DFT results

According to ωB97X-D3(BJ), the protolytic elimination of HCl from MoH₂Cl₃ + H₂ to form MoH₃Cl₂ in the gas phase has a S(products) − S(reactants) at 298 K and 1 bar of 12.7 J/(mol K) and a change in zero-point energy on reaction of 9.4 kJ mol⁻¹.
At the PBE0-D3(BJ) level, the gas-phase reaction Pd(PF3)3 → Pd(PF3)2 + PF3 (remark: not checked against measurements) shows a reaction entropy at a temperature of 298 K and a pressure of 1 bar of 168 J/(mol K).
According to ωB97X-D3(BJ), vapor-phase SiCl₂ insertion into a bond of Ti(CH₃)Cl₃ producing Ti(SiCl₂CH₃)Cl₃ has a S(products) − S(reactants) at 298 K and 1 bar of -169.0 J/(mol K) and a change in zero-point energy on reaction of 10.0 kJ mol⁻¹.